DFT results

Calculations on an O atom (bonded to 1 Ga and 2 Zn at 1.81 to 1.94 Å) in amorphous InGaZnO4 of low density (5.53 g/cm³) (defect-free, quenched sample 4) with HSE06 on r2SCAN geometries (remark: such values missed their lab check; a learned potential made the glass; the sign means little, as η is near 1) yield a C_Q (e²qQ/h) of ¹⁷O of 4.20 MHz.